Calculations on the cleavage of the Si–O bond by aqueous NH₂O⁻ in the Si(OSiH₃)₂F-OSiH₃ cluster model of SiO₂ (3 further explicit waters, etchant at 1 mol/L, associative path) with ωB97M-V/C-PCM//B3LYP-D4 (remark: this method missed its lab check) yield a free energy of the pre-reaction complex with respect to the isolated reactants at 25 °C of 23.2 kJ/mol, a free energy of TS1 (Si–O formation with H transfer) relative to the isolated reactants at 25 °C of 38.2 kJ/mol, a G_rel of the 1st intermediate (adduct, T = 25 °C, referenced to separated reactants) of -44.7 kJ/mol, a relative free energy of TS2 at 25 °C (Si-O bond formation, separated reactants taken as zero) of 9.2 kJ/mol, a G_rel of intermediate 2 (adduct, 25 °C, reference: reactants at infinite separation) of -13.5 kJ/mol and a Gibbs energy ΔG of the Si–O bond-breaking transition state TS3 at 25 °C referenced to infinitely separated reactants of 21.6 kJ/mol.
With r²SCAN-D4/SMD//B3LYP-D4, we obtain for the reaction in which H₂O₂ keeps its own O–O bond while splitting the Hf–O bond of HfF₃–OSi(OH)₃ (a cluster model of hafnium silicate) in water (3 further explicit waters, etchant at 1 mol/L, a path on which the metal first binds the new group) (remark: this method missed its lab check; includes the metal's uptake of water; the metal may hold too few waters; forms with a further bridge, which can be much lower, were left out) a free energy of the pre-reaction complex with respect to the isolated reactants at 25 °C of -80.5 kJ/mol, a Gibbs energy of activation Δ‡G for TS1 measured from the isolated reactants (formation of the Hf-O bond, 25 °C) of -56.0 kJ/mol, a G(first intermediate) − G(separated reactants) at 25 °C (intermediate with the bond intact and a new non-water group on the metal) of -74.2 kJ/mol, a Gibbs energy ΔG at 25 °C of transition state 2 (2 hydrogen transfers) referenced to infinitely separated reactants of -40.9 kJ/mol, a Gibbs energy of the 2nd intermediate with respect to the infinitely separated reactants at 25 °C (bond retained, new group other than water coordinated to the metal) of -71.2 kJ/mol and a Gibbs energy ΔG of the Hf–O bond-breaking transition state TS3 at 25 °C referenced to infinitely separated reactants of -31.5 kJ/mol.
Calculations on aqueous-phase scission of the yttrium–oxygen bond in YF₂(H₂O)-OY(OH)₂(H₂O) (a molecular model for Y₂O₃) by HF (3 further explicit waters, etchant at 1 mol/L, a path on which the metal first binds the new group) with r²SCAN-D4/SMD//B3LYP-D4 (remark: this method missed its lab check; includes the metal's uptake of water; the metal may hold too few waters; forms with a further bridge, which can be much lower, were left out) yield a free energy of the pre-reaction complex with respect to the isolated reactants at 25 °C of -108.4 kJ/mol, a Gibbs energy of activation Δ‡G for TS1 measured from the isolated reactants (formation of the Y-F bond, 25 °C) of -88.1 kJ/mol, a G(first intermediate) − G(separated reactants) at 25 °C (intermediate with the bond intact and a new non-water group on the metal) of -119.9 kJ/mol, a Gibbs energy of the 2nd intermediate with respect to the infinitely separated reactants at 25 °C (bond retained, new group other than water coordinated to the metal) of -83.1 kJ/mol, a Gibbs energy ΔG of the Y–O bond-breaking transition state TS3 at 25 °C referenced to infinitely separated reactants of -80.6 kJ/mol and a ΔG of the product complex vs. separated reactants (25 °C) of -93.3 kJ/mol.
Calculations on the OH⁻-induced splitting of the Si–N bond of the water-solvated silicon nitride cluster Si(OH)₃-NHSiF₃ (3 further explicit waters, etchant at 1 mol/L, associative path) with ωB97M-V/C-PCM//B3LYP-D4 (remark: this method missed its lab check) yield a free energy of the pre-reaction complex with respect to the isolated reactants at 25 °C of -26.4 kJ/mol, a free energy of TS1 (Si–O formation with H transfer) relative to the isolated reactants at 25 °C of 27.6 kJ/mol, a G_rel of the 1st intermediate (adduct, T = 25 °C, referenced to separated reactants) of -3.0 kJ/mol, a Gibbs free energy of the second transition state (H transfer) relative to the separated reactants at 25 °C of 54.4 kJ/mol, a G_rel of intermediate 2 (adduct, 25 °C, reference: reactants at infinite separation) of 55.0 kJ/mol and a Gibbs energy ΔG of the Si–N bond-breaking transition state TS3 at 25 °C referenced to infinitely separated reactants of 57.2 kJ/mol.
With LC-ωPBE-D3(BJ)/SMD//B3LYP-D4, we obtain for the aqueous cleavage of the Ge-Si bond of Ge(OSiH3)(SiH3)2-SiH3 (a cluster model of SiGe under its native oxide) by HF (3 further explicit waters, etchant at 1 mol/L, direct path with no adduct) (remark: this method missed its lab check) a free energy of the pre-reaction complex with respect to the isolated reactants at 25 °C of 26.8 kJ/mol, a ΔG‡ relative to separated reactants (Ge–F forming, Ge–Si breaking, 3 H transfers, 25 °C) of 162.8 kJ/mol and a ΔG of the product complex vs. separated reactants (25 °C) of 10.3 kJ/mol.
Calculations on the aqueous cleavage of the Si-O bond of Si(OH)3-OSiF3 (a cluster model of SiO2) by F⁻ (3 further explicit waters, etchant at 1 mol/L, associative path) with r²SCAN-D4/SMD//B3LYP-D4 (remark: this method missed its lab check) yield a free energy of the pre-reaction complex with respect to the isolated reactants at 25 °C of -3.9 kJ/mol, a Gibbs energy of activation Δ‡G for TS1 measured from the isolated reactants (formation of the Si-F bond, 25 °C) of 19.1 kJ/mol, a ΔGIM relative to the sum of the isolated reactants (adduct intermediate, T = 25 °C) of -3.1 kJ/mol, a Gibbs energy at 25 °C of the second transition state, where the silicon–oxygen bond breaks, referenced to infinitely separated reactants of 18.8 kJ/mol and a ΔG of the product complex vs. separated reactants (25 °C) of -20.3 kJ/mol.
With ωB97M-V/C-PCM//B3LYP-D4, we obtain for the aqueous cleavage of the Y-O bond of Y(OH)2(H2O)-OY(OH)2(H2O) (a cluster model of Y2O3) by H2O2 (keeping its O-O bond) (3 further explicit waters, etchant at 1 mol/L, a path on which the metal first binds the new group) (remark: this method missed its lab check; includes the metal's uptake of water; the metal may hold too few waters; forms with a further bridge, which can be much lower, were left out) a free energy of the pre-reaction complex with respect to the isolated reactants at 25 °C of -84.0 kJ/mol, a Gibbs energy of activation Δ‡G for TS1 measured from the isolated reactants (formation of the Y-O bond, 25 °C) of -80.2 kJ/mol, a G(first intermediate) − G(separated reactants) at 25 °C (intermediate with the bond intact and a new non-water group on the metal) of -73.4 kJ/mol, a Gibbs energy ΔG at 25 °C of transition state 2 (2 hydrogen transfers) referenced to infinitely separated reactants of -59.9 kJ/mol, a Gibbs energy of the 2nd intermediate with respect to the infinitely separated reactants at 25 °C (bond retained, new group other than water coordinated to the metal) of -117.2 kJ/mol and a Gibbs energy ΔG of the Y–O bond-breaking transition state TS3 at 25 °C referenced to infinitely separated reactants of -50.5 kJ/mol.
With ωB97M-V/SMD//B3LYP-D4, we obtain for the aqueous cleavage of the In-N bond of In(OH)2(H2O)-NH2 (a cluster model of InN) by HBr (3 further explicit waters, etchant at 1 mol/L, its parts already together, a path on which the metal first binds the new group) (remark: this method missed its lab check; includes the metal's uptake of water; the metal may hold too few waters) a free energy of the pre-reaction complex with respect to the isolated reactants at 25 °C of -53.4 kJ/mol, a Gibbs energy of activation Δ‡G for TS1 measured from the isolated reactants (formation of the In-Br bond, 25 °C) of -47.5 kJ/mol, a ΔG(INT) relative to isolated reactants (bond unbroken, new metal-bound group other than H₂O, T = 25 °C) of -71.4 kJ/mol, a Gibbs energy at 25 °C of the second transition state, where the indium–nitrogen bond breaks, referenced to infinitely separated reactants of -31.8 kJ/mol and a ΔG of the product complex vs. separated reactants (25 °C) of -52.3 kJ/mol.
Calculations on water-induced Si–Ge bond scission in aqueous SiH(GeH₃)₂-GeH₃ (a molecular model of SiGe) (3 further explicit waters, in pure water, associative path) with LC-ωPBE-D3(BJ)/SMD//B3LYP-D4 (remark: this method missed its lab check) yield a free energy of the pre-reaction complex with respect to the isolated reactants at 25 °C of 19.0 kJ/mol, a G_rel of the 1st intermediate (adduct, T = 25 °C, referenced to separated reactants) of 126.2 kJ/mol, a relative free energy of the bond-cleaved second intermediate bearing a new group on its center (25 °C, sum of isolated reactants set to zero) of 120.8 kJ/mol, a Gibbs energy ΔG of transition state 3 (involving 2 hydrogen transfers) at 25 °C referenced to the reactants at infinite separation of 120.8 kJ/mol and a ΔG of the product complex vs. separated reactants (25 °C) of -19.3 kJ/mol.
Calculations on the aqueous cleavage of the Sn-O bond of Sn(OH)3-OSn(OH)2CH3 (a cluster model of a tin-oxo resist) by acid hydrolysis with H3O⁺ (3 further explicit waters, etchant at 1 mol/L, hydrolysis) with r²SCAN-D4/SMD//B3LYP-D4 (remark: this method missed its lab check; includes the metal's uptake of water; the metal may hold too few waters; forms with a further bridge, which can be much lower, were left out) yield a free energy of the pre-reaction complex with respect to the isolated reactants at 25 °C of -66.4 kJ/mol, a relative Gibbs free energy of the Sn–O cleavage TS at 25 °C (separated reactants = 0) of -4.1 kJ/mol and a ΔG of the product complex vs. separated reactants (25 °C) of -45.3 kJ/mol.
With ωB97M-V/C-PCM//B3LYP-D4, we obtain for the aqueous cleavage of the Y-O bond of Y(OH)2(H2O)-OSi(OH)3 (a cluster model of a silicate of Y) by water (3 further explicit waters, in pure water, hydrolysis) (remark: this method missed its lab check; includes the metal's uptake of water; the metal may hold too few waters; forms with a further bridge, which can be much lower, were left out) a free energy of the pre-reaction complex with respect to the isolated reactants at 25 °C of -84.5 kJ/mol, a relative Gibbs free energy of the Y–O cleavage TS at 25 °C (separated reactants = 0) of -13.7 kJ/mol and a ΔG of the product complex vs. separated reactants (25 °C) of -50.8 kJ/mol.
Calculations on the aqueous cleavage of the Al-N bond of Al(OH)2(H2O)-NHAl(OH)2(H2O) (a cluster model of AlN) by H2O2 (keeping its O-O bond) (3 further explicit waters, etchant at 1 mol/L, a path on which the metal first binds the new group) with DLPNO-CCSD(T)/CBS//B3LYP-D4 plus ωB97M-V/SMD solvation (remark: this method missed its lab check; includes the metal's uptake of water; the metal may hold too few waters; forms with a further bridge, which can be much lower, were left out) yield a free energy of the pre-reaction complex with respect to the isolated reactants at 25 °C of 5.5 kJ/mol, a Gibbs energy of activation Δ‡G for TS1 measured from the isolated reactants (formation of the Al-O bond, 25 °C) of 25.4 kJ/mol, a G(first intermediate) − G(separated reactants) at 25 °C (intermediate with the bond intact and a new non-water group on the metal) of 16.7 kJ/mol, a Gibbs energy ΔG at 25 °C of transition state 2 (2 hydrogen transfers) referenced to infinitely separated reactants of 27.7 kJ/mol, a Gibbs energy of the 2nd intermediate with respect to the infinitely separated reactants at 25 °C (bond retained, new group other than water coordinated to the metal) of 16.2 kJ/mol and a Gibbs free energy of TS3 (Al-N bond cleavage and H transfer) relative to the separated reactants at 25 °C of 62.1 kJ/mol.
With r²SCAN-D4/SMD//B3LYP-D4, we obtain for H₂O₂-mediated Zr–O bond scission in the ZrO₂ model cluster Zr(OH)₂F-OZr(OH)₃ in water without cleavage of the etchant's O–O bond (3 further explicit waters, etchant at 1 mol/L, a path on which the metal first binds the new group) (remark: this method missed its lab check; includes the metal's uptake of water; the metal may hold too few waters; forms with a further bridge, which can be much lower, were left out) a free energy of the pre-reaction complex with respect to the isolated reactants at 25 °C of -52.0 kJ/mol, a G(first intermediate) − G(separated reactants) at 25 °C (intermediate with the bond intact and a new non-water group on the metal) of -59.7 kJ/mol, a Gibbs free energy of the second transition state (H transfer) relative to the separated reactants at 25 °C of -59.7 kJ/mol, a Gibbs energy of the 2nd intermediate with respect to the infinitely separated reactants at 25 °C (bond retained, new group other than water coordinated to the metal) of -98.8 kJ/mol, a Gibbs energy ΔG of the Zr–O bond-breaking transition state TS3 at 25 °C referenced to infinitely separated reactants of -20.6 kJ/mol and a ΔG of the product complex vs. separated reactants (25 °C) of -69.6 kJ/mol.
Calculations on the aqueous oxidation of the Si-Si bond of SiH2(OH)-Si(SiH3)3 (a cluster model of silicon) by peracetic acid (3 further explicit waters, etchant at 1 mol/L, multistep oxidation) with LC-ωPBE-D3(BJ)/SMD//B3LYP-D4 (remark: this method missed its lab check) yield a free energy of the pre-reaction complex with respect to the isolated reactants at 25 °C of 21.9 kJ/mol, a ΔGIM relative to the sum of the isolated reactants (adduct intermediate, T = 25 °C) of 75.1 kJ/mol, a relative Gibbs energy of TS2 at 25 °C (forming Si–O, breaking Si–Si and O–O, separated reactants = 0) of 94.9 kJ/mol and a ΔG of the product complex vs. separated reactants (25 °C) of -478.4 kJ/mol.
Calculations on the aqueous cleavage of the Ge-Si bond of GeH(SiH3)2-SiH3 (a cluster model of SiGe) by HF2⁻ (3 further explicit waters, etchant at 1 mol/L, direct path with no adduct) with ωB97M-V/SMD//B3LYP-D4 (remark: this method missed its lab check) yield a free energy of the pre-reaction complex with respect to the isolated reactants at 25 °C of 30.2 kJ/mol, a Gibbs energy of the transition state relative to the separated reactants (Si-F forms, Ge-F forms, Ge-Si breaks and H transfer, 25 °C) of 167.3 kJ/mol and a ΔG of the product complex vs. separated reactants (25 °C) of 25.6 kJ/mol.
With ωB97M-V/SMD//B3LYP-D4, we obtain for the rupture of the Si–Br bond on acid (H₃O⁺) hydrolysis of SiH₃-Br in water (3 further explicit waters, etchant at 1 mol/L, associative path) (remark: this method missed its lab check; probably too high, as the hydronium must stay beside the bond) a free energy of the pre-reaction complex with respect to the isolated reactants at 25 °C of 32.4 kJ/mol, a ΔGIM relative to the sum of the isolated reactants (adduct intermediate, T = 25 °C) of 44.6 kJ/mol, a relative Gibbs energy of TS2 (Si-Br cleavage and H transfer, 25 °C, separated reactants = 0) of 52.5 kJ/mol and a ΔG of the product complex vs. separated reactants (25 °C) of 36.7 kJ/mol.
With LC-ωPBE-D3(BJ)/SMD//B3LYP-D4, we obtain for the aqueous cleavage of the Mo-O bond of MoO2(OH)-OMoO2OH (a cluster model of MoO3) by NH3 (3 further explicit waters, etchant at 1 mol/L, a path on which the metal first binds the new group) (remark: this method missed its lab check; includes the metal's uptake of water; the metal may hold too few waters; forms with a further bridge, which can be much lower, were left out) a free energy of the pre-reaction complex with respect to the isolated reactants at 25 °C of -51.3 kJ/mol, a free energy of TS1 (Mo–N formation with H transfer) relative to the isolated reactants at 25 °C of 20.4 kJ/mol, a ΔG(INT) relative to isolated reactants (bond unbroken, new metal-bound group other than H₂O, T = 25 °C) of -18.8 kJ/mol and a ΔG of the product complex vs. separated reactants (25 °C) of 4.5 kJ/mol.
With LC-ωPBE-D3(BJ)/SMD//B3LYP-D4, we obtain for aqueous-phase scission of the indium–phosphorus bond in In(OH)₂(H₂O)-PH₂ (a molecular model for InP) by HCl (3 further explicit waters, etchant at 1 mol/L, its parts already together, a path on which the metal first binds the new group) (remark: this method missed its lab check; includes the metal's uptake of water; the metal may hold too few waters) a free energy of the pre-reaction complex with respect to the isolated reactants at 25 °C of -44.2 kJ/mol, a Gibbs energy of activation Δ‡G for TS1 measured from the isolated reactants (formation of the In-Cl bond, 25 °C) of -32.0 kJ/mol, a G(first intermediate) − G(separated reactants) at 25 °C (intermediate with the bond intact and a new non-water group on the metal) of -74.9 kJ/mol, a Gibbs free energy of the second transition state (H transfer) relative to the separated reactants at 25 °C of 4.7 kJ/mol, a Gibbs energy of the 2nd intermediate with respect to the infinitely separated reactants at 25 °C (bond retained, new group other than water coordinated to the metal) of -46.6 kJ/mol and a Gibbs energy ΔG of the In–P bond-breaking transition state TS3 at 25 °C referenced to infinitely separated reactants of -39.7 kJ/mol.
With ωB97M-V/SMD//B3LYP-D4, we obtain for the hydrolysis of the Si–N linkage of the SiF₂-NH moiety in a ring-shaped silicon nitride model cluster, SiF₂NH(SiH₂NH)₂, in water with H₃O⁺ acting as the acid (3 further explicit waters, etchant at 1 mol/L, associative path) (remark: this method missed its lab check) a free energy of the pre-reaction complex with respect to the isolated reactants at 25 °C of 41.5 kJ/mol, a Gibbs energy of activation Δ‡G for TS1 measured from the isolated reactants (formation of the Si-O bond, 25 °C) of 57.6 kJ/mol, a G_rel of the 1st intermediate (adduct, T = 25 °C, referenced to separated reactants) of 44.6 kJ/mol, a G_rel of intermediate 2 (adduct, 25 °C, reference: reactants at infinite separation) of 47.5 kJ/mol, a Gibbs energy ΔG of transition state 3 (involving 2 hydrogen transfers) at 25 °C referenced to the reactants at infinite separation of 58.4 kJ/mol and a ΔG(separated reactants → adduct IM3) at 25 °C of 19.3 kJ/mol.
Calculations on Si–F bond scission by OH⁻(aq) in the Si(SiH₃)₃–F cluster representing a halogen-etched Si surface (no further explicit waters, etchant at 1 mol/L, associative path) with DLPNO-CCSD(T)/CBS//B3LYP-D4 plus ωB97M-V/SMD solvation (remark: this method missed its lab check; with so few waters the separated reactants lie too high, so the etchant seems too reactive) yield a free energy of the pre-reaction complex with respect to the isolated reactants at 25 °C of 20.4 kJ/mol, a ΔGIM relative to the sum of the isolated reactants (adduct intermediate, T = 25 °C) of -66.4 kJ/mol, a Gibbs energy at 25 °C of the second transition state, where the silicon–fluorine bond breaks, referenced to infinitely separated reactants of -34.3 kJ/mol and a ΔG of the product complex vs. separated reactants (25 °C) of -61.5 kJ/mol.
With PBE0-D3(BJ)/SMD//B3LYP-D4, we obtain for the aqueous cleavage of the P-F bond of [PH(O)2-F]⁻ by acid hydrolysis with H3O⁺ (3 further explicit waters, etchant at 1 mol/L, associative path) (remark: this method missed its lab check; probably too high, as the hydronium must stay beside the bond) a free energy of the pre-reaction complex with respect to the isolated reactants at 25 °C of -1.3 kJ/mol, a free energy of TS1 (P–O formation with H transfer) relative to the isolated reactants at 25 °C of 83.7 kJ/mol, a G_rel of the 1st intermediate (adduct, T = 25 °C, referenced to separated reactants) of 84.4 kJ/mol, a G_rel of intermediate 2 (adduct, 25 °C, reference: reactants at infinite separation) of 52.8 kJ/mol, a ΔG of TS3 vs. separated reactants (P-F bond breaking, 2 H transfers, 25 °C) of 70.1 kJ/mol and a ΔG of the product complex vs. separated reactants (25 °C) of -13.1 kJ/mol.
Calculations on the aqueous oxidation of the Si-H bond of Si(SiH3)3-H (a cluster model of silicon) by H2O2 with HF (3 further explicit waters, etchant at 1 mol/L, its parts already together, one-step oxidation) with ωB97M-V/C-PCM//B3LYP-D4 (remark: this method missed its lab check) yield a free energy of the pre-reaction complex with respect to the isolated reactants at 25 °C of 31.8 kJ/mol and a ΔG of the product complex vs. separated reactants (25 °C) of -380.3 kJ/mol.
Calculations on Ge-O bond breaking by acid hydrolysis (H₃O⁺, aqueous) in the GeH₂(SiH₃)-OH cluster model of SiGe (3 further explicit waters, etchant at 1 mol/L, associative path) with r²SCAN-D4/SMD//B3LYP-D4 (remark: this method missed its lab check) yield a free energy of the pre-reaction complex with respect to the isolated reactants at 25 °C of 19.6 kJ/mol, a free energy of TS1 (Ge–O formation with H transfer) relative to the isolated reactants at 25 °C of 29.0 kJ/mol, a ΔGIM relative to the sum of the isolated reactants (adduct intermediate, T = 25 °C) of 24.1 kJ/mol and a ΔG of the product complex vs. separated reactants (25 °C) of 19.5 kJ/mol.
With PBE0-D3(BJ)/SMD//B3LYP-D4, we obtain for the aqueous cleavage of the Hf-N bond of Hf(NH2)3-NHHf(NH2)3 (a cluster model of a nitrogen-rich nitride of Hf) by OH⁻ (3 further explicit waters, etchant at 1 mol/L, hydrolysis) (remark: this method missed its lab check; includes the metal's uptake of water; the metal may hold too few waters; forms with a further bridge, which can be much lower, were left out) a free energy of the pre-reaction complex with respect to the isolated reactants at 25 °C of -247.7 kJ/mol, a relative Gibbs free energy of the Hf–N cleavage TS at 25 °C (separated reactants = 0) of -202.2 kJ/mol and a ΔG of the product complex vs. separated reactants (25 °C) of -266.9 kJ/mol.
Calculations on the aqueous oxidation of the Si-Si bond of Si(SiH3)F2-SiH3 (a cluster model of silicon) by HO2⁻ (3 further explicit waters, etchant at 1 mol/L, multistep oxidation) with ωB97M-V/C-PCM//B3LYP-D4 (remark: this method missed its lab check) yield a free energy of the pre-reaction complex with respect to the isolated reactants at 25 °C of 13.9 kJ/mol, a G_rel of the 1st intermediate (adduct, T = 25 °C, referenced to separated reactants) of 1.7 kJ/mol, a Gibbs energy of the second transition state relative to the separated reactants (Si-O forms and Si-O breaks, 25 °C) of 2.3 kJ/mol, a Gibbs energy of the second intermediate relative to the separated reactants (with the bond whole, 25 °C) of -5.8 kJ/mol, a Gibbs energy of the third transition state relative to the separated reactants (Si-O forms and Si-O breaks, 25 °C) of 9.4 kJ/mol and a ΔG(separated reactants → adduct IM3) at 25 °C of -57.1 kJ/mol.
Calculations on the breaking of the Ge-H bond by aqueous HF₂⁻ in germanium modeled as the cluster GeH(GeH₃)₂-H (4 further explicit waters, etchant at 1 mol/L, direct path with no adduct) with r²SCAN-D4/SMD//B3LYP-D4 (remark: this method missed its lab check) yield a free energy of the pre-reaction complex with respect to the isolated reactants at 25 °C of 25.6 kJ/mol, a free energy barrier measured from the isolated reactants at 25 °C for forming Ge–F and breaking Ge–H with H transfer of 123.3 kJ/mol and a ΔG of the product complex vs. separated reactants (25 °C) of 22.2 kJ/mol.
With PBE0-D3(BJ)/SMD//B3LYP-D4, we obtain for the aqueous cleavage of the Si-O bond of Si(OSiH3)2(SiH3)-OSiH3 (a cluster model of silicon's native oxide) by water (helped by H3PO4) (3 further explicit waters, etchant at 1 mol/L, direct path with no adduct) (remark: this method missed its lab check) a free energy of the pre-reaction complex with respect to the isolated reactants at 25 °C of 31.4 kJ/mol, a ΔG‡ relative to separated reactants (Si-O forming, Si-O breaking, 3 H transfers, 25 °C) of 95.9 kJ/mol and a ΔG of the product complex vs. separated reactants (25 °C) of 31.2 kJ/mol.
Calculations on the aqueous cleavage of the Si-O bond of SiF3-OB(OH)3⁻ (a cluster model of borosilicate glass) by HF (3 further explicit waters, etchant at 1 mol/L, associative path) with LC-ωPBE-D3(BJ)/SMD//B3LYP-D4 (remark: this method missed its lab check) yield a free energy of the pre-reaction complex with respect to the isolated reactants at 25 °C of 7.6 kJ/mol, a Gibbs energy of activation Δ‡G for TS1 measured from the isolated reactants (formation of the Si-F bond, 25 °C) of 22.1 kJ/mol, a G_rel of the 1st intermediate (adduct, T = 25 °C, referenced to separated reactants) of -15.7 kJ/mol, a Gibbs free energy of the second transition state (H transfer) relative to the separated reactants at 25 °C of 4.3 kJ/mol, a G_rel of intermediate 2 (adduct, 25 °C, reference: reactants at infinite separation) of 0.8 kJ/mol and a G_rel of the 3rd TS (Si-O bond-forming step, T = 25 °C, zero at separated reactants) of 11.4 kJ/mol.
Calculations on the H₃PO₄-assisted Si(NHSiH₃)F₂-NHSiH₃ + H2O reaction (aqueous Si–N cleavage, silicon nitride cluster model) (3 further explicit waters, etchant at 1 mol/L, associative path) with r²SCAN-D4/SMD//B3LYP-D4 (remark: this method missed its lab check) yield a free energy of the pre-reaction complex with respect to the isolated reactants at 25 °C of 22.1 kJ/mol, a Gibbs energy of activation Δ‡G for TS1 measured from the isolated reactants (formation of the Si-O bond, 25 °C) of 29.6 kJ/mol, a G_rel of the 1st intermediate (adduct, T = 25 °C, referenced to separated reactants) of 19.8 kJ/mol, a Gibbs energy ΔG at 25 °C of transition state 2 (2 hydrogen transfers) referenced to infinitely separated reactants of 19.4 kJ/mol, a G_rel of intermediate 2 (adduct, 25 °C, reference: reactants at infinite separation) of -1.7 kJ/mol and a ΔG‡ for H transfer via TS3 measured from the separated reactants at 25 °C of 26.6 kJ/mol.
Calculations on the aqueous cleavage of the Ge-Ge bond of Ge(OGeH3)3-GeH3 (a cluster model of germanium under its native oxide) by water (3 further explicit waters, in pure water, associative path) with ωB97M-V/SMD//B3LYP-D4 (remark: this method missed its lab check) yield a free energy of the pre-reaction complex with respect to the isolated reactants at 25 °C of 13.1 kJ/mol, a G_rel of the 1st intermediate (adduct, T = 25 °C, referenced to separated reactants) of 94.9 kJ/mol, a free energy of the second transition state (Ge–Ge bond breaking) with respect to the isolated reactants at 25 °C of 155.4 kJ/mol, a relative free energy of the bond-cleaved second intermediate bearing a new group on its center (25 °C, sum of isolated reactants set to zero) of 140.4 kJ/mol, a Gibbs energy ΔG of transition state 3 (involving 2 hydrogen transfers) at 25 °C referenced to the reactants at infinite separation of 148.7 kJ/mol and a ΔG of the product complex vs. separated reactants (25 °C) of 9.1 kJ/mol.
Calculations on the aqueous cleavage of the Si-Si bond of Si(OH)3-SiH3 (a cluster model of silicon) by F⁻ (3 further explicit waters, etchant at 1 mol/L, associative path) with ωB97M-V/SMD//B3LYP-D4 (remark: this method missed its lab check) yield a free energy of the pre-reaction complex with respect to the isolated reactants at 25 °C of 13.2 kJ/mol, a Gibbs energy of activation Δ‡G for TS1 measured from the isolated reactants (formation of the Si-F bond, 25 °C) of 40.2 kJ/mol, a G_rel of the 1st intermediate (adduct, T = 25 °C, referenced to separated reactants) of 27.3 kJ/mol, a free energy of the second transition state (Si–Si bond breaking) with respect to the isolated reactants at 25 °C of 46.8 kJ/mol, a relative free energy of the bond-cleaved second intermediate bearing a new group on its center (25 °C, sum of isolated reactants set to zero) of 19.0 kJ/mol and a ΔG‡ for H transfer via TS3 measured from the separated reactants at 25 °C of 22.2 kJ/mol.
Calculations on the aqueous cleavage of the Si-H bond of Si(SiH3)(CH3)(OH)-H (a cluster model of silicon with carbon) by HF2⁻ (3 further explicit waters, etchant at 1 mol/L, associative path) with PBE0-D3(BJ)/SMD//B3LYP-D4 (remark: this method missed its lab check) yield a free energy of the pre-reaction complex with respect to the isolated reactants at 25 °C of 19.3 kJ/mol, a ΔG‡(TS1) relative to separated reactants (Si–F formation + 2 H transfers, 25 °C) of 63.3 kJ/mol, a ΔGIM relative to the sum of the isolated reactants (adduct intermediate, T = 25 °C) of 48.0 kJ/mol, a G(TS2) − G(separated reactants) for the Si–H bond-breaking and H-transfer step at 25 °C of 61.6 kJ/mol and a ΔG of the product complex vs. separated reactants (25 °C) of -62.5 kJ/mol.